compound	symmetry	functional	compression modulus [GPa]
Mg2HgZnTe4	Pm	SevenNet-l3i5 (machine-learned potential)	34
rhombohedral BaSrPBr	#160	N12	30